First-principles data

* monoclinic Pt₆Pd₄Si₅ [C2], cobalt incorporated on the platinum sublattice (site 5 of 6), site fraction 1/12: BEEF-vdW (remark: doubtful: it includes the strain energy of another functional's geometry) substitutional energy 0.61 eV